DFT results

Compound	Symmetry	Functional	Remark	Mixing enthalpy with respect to F-43m KBaHgBi and F-43m KBaHgSb [meV/atom]
cubic Ba4Bi3Hg4K4Sb	P-43m, no. 215	LDA	doubtful: it includes the strain energy of another functional's geometry	0.059